Simulation summary

We ran SevenNet-l3i5 (machine-learned potential) on wurtzite mercuric telluride [No. 186] ((112̄0) biaxial strain, ε = +1.2%) and found that its lowest q = 0 optical phonon frequency ν_opt (minus sign if imaginary) is 21.88 cm⁻¹.
When cubic spinel germanium(IV) nitride is calculated with PBE+D3(BJ), the formation energy per atom is -0.1 eV atom⁻¹. Experimentally, Ge3N4 (phase not stated) has a formation enthalpy of -15.7 kcal/mol (298 K).
We ran LAK on tetragonal NaLiB₂O₄ [No. 82] (I4̄ configuration, 33% heteroatomic pairs) (remark: doubtful: it includes the strain energy of another functional's geometry) and found that its formation energy per atom is -2.5 eV atom⁻¹.
When cubic niobium mononitride (NbN) [No. 225] is calculated with DFT-PBE, the formation energy per atom is -1.0 eV atom⁻¹. Experiment gives NbN (phase not stated) a formation enthalpy of -246.7 kJ/mol (298 K).